Simulation summary

With r²SCAN, we obtain for Ti3Fe8Al (#156) a bare plasma frequency ωpl of 2.70 eV, a √⟨v_F²⟩ of 2.58 ×10⁵ m/s, a product of resistivity and mean free path of 18.7 ×10⁻¹⁶ Ω m², a lowest free-carrier plasma energy of 2.60 eV, a maximum Drude plasma frequency of 2.89 eV and a product of bulk resistivity and mean free path (ρ0λ) along the optimal axis of 15.7 ×10⁻¹⁶ Ω m².
With r2SCAN+rVV10, we obtain for RhAuBi6 (#148) a 6p-projected electron count per Bi site in the occupied bands of 3.1 and a centroid of the occupied Bi 6p PDOS (EF = 0) of -2.83 eV.